Computed values

- barium copper titanium oxide Ba4Cu3TiO9 (Pm-3n): DFT (r2SCAN) effective mass of electrons 1.10 mₑ
- Cs2S2O8 (P2_1/c): DFT (r2SCAN) effective mass of electrons 32.00 mₑ